DFT results

* Mg2MnCoNi4N2 (I4/mmm): DFT (PBEsol) (remark: not the ground state) magnetic moment per atom 0.38 Bohr magnetons per atom
* PuCoC₂ (Amm2, #38), (010)-oriented surface, 9.0 Å thick layer: DFT (PBEsol) (remark: doubtful) magnetic moment per atom 1.22 Bohr magnetons per atom
* FeB (Pnma): DFT-LDA magnetic moment per atom 0.55 Bohr magnetons per atom [observed: saturation moment per atom = 0.56 μB (FeB type, bulk magnetic measurements)]
* Fe2Al (P-3m1), (0001) surface, 5.1 Å film: DFT (PBEsol) magnetic moment per atom 1.54 Bohr magnetons per atom
* Fe2CoNi (Pmmm): vdW-DF2 magnetic moment per atom 1.80 Bohr magnetons per atom
* Pt5Ni (Cmmm): r2SCAN meta-GGA magnetic moment per atom 0.37 Bohr magnetons per atom
* Mg₃Y₃Zn₂Al, thin (101̄0)-oriented layer, approximately 13 Å thick, indexed in the ordered unit cell, with Gd on the outermost Y sites: HSE06 hybrid DFT magnetic moment per atom 0.99 Bohr magnetons per atom
* LiFeO₃ (Pnna, #52), (100)-oriented surface, 4.8 Å thick layer: HSE06 hybrid DFT (remark: not the ground state) magnetic moment per atom 0.60 Bohr magnetons per atom
* Rh₅Co (P3̄m1, #164), (101̄0)-oriented surface, 9.2 Å thick layer: r2SCAN meta-GGA magnetic moment per atom 0.48 Bohr magnetons per atom
* Co2Ag3Al3 (Cm): r2SCAN meta-GGA magnetic moment per atom 0.33 Bohr magnetons per atom
* CrGeO₄ (I4₁md, #109), (110)-oriented surface, 8.8 Å thick layer: HSEsol magnetic moment per atom 0.33 Bohr magnetons per atom
* Nb₄CrN₅ (I4/m, #87), (001)-oriented surface, 8.6 Å thick layer: r²SCAN+rVV10 magnetic moment per atom 0.32 Bohr magnetons per atom
* LaVO3 (Pnma), (100) surface, 5.5 Å film: EV93 (remark: not the ground state) magnetic moment per atom 0.40 Bohr magnetons per atom
* Pd₃Ni₄ (R3m, #160), (112̄0)-oriented surface, 5.2 Å thick layer: r2SCAN meta-GGA magnetic moment per atom 0.64 Bohr magnetons per atom
* FeTi₂Si₂ (C2/m, #12), (010)-oriented surface, 7.5 Å thick layer: HSE06 hybrid DFT magnetic moment per atom 0.49 Bohr magnetons per atom
* Ru₃Co₄Cu (Cm, #8): DFT (PBEsol) magnetic moment per atom 0.74 Bohr magnetons per atom